compound, symmetry, case, theory, holes' deformation potential [eV]
tetragonal CuZn2GaTe4, I-42m, -, "strained cells' levels (r2SCAN, without spin-orbit coupling)", 1.9
HgCd3S4, Pmn21, -, "strained cells' levels (r2SCAN, without spin-orbit coupling)", 1.9
trigonal CaZn2P2, P-3m1, "temperature: 600, bands: hse06, carriers: holes, doping: 19", "strained cells' levels (r2SCAN, without spin-orbit coupling)", 2.4
monoclinic BaSn3S4, Pm, -, "strained cells' levels (r2SCAN, without spin-orbit coupling)", 2.6